* RbCu3Sc2Te5 in Cmcm, temperature: 300: Boltzmann equation in the hybrid HSE06 mean width of the phonons, as a share of their frequency, in HSE06 at 300 K 9.8 %
* CuSiO3 in Pnma, temperature: 300: Boltzmann equation in the hybrid HSE06 mean width of the phonons, as a share of their frequency, in HSE06 at 300 K 1.1 %, share of the lattice thermal conductivity that is tunnelling between modes at 300 K by the Boltzmann equation in HSE06 3.47 %
* AgBe3AlO5 in R-3m, temperature: 300: Boltzmann equation in the hybrid HSE06 mean width of the phonons, as a share of their frequency, in HSE06 at 300 K 0.5 %, share of the lattice thermal conductivity that is tunnelling between modes at 300 K by the Boltzmann equation in HSE06 1.00 %